Within PBEsol, HfLiNaF6 (space group P312, trigonal) is found to have a volume per atom of 12 A^3/atom.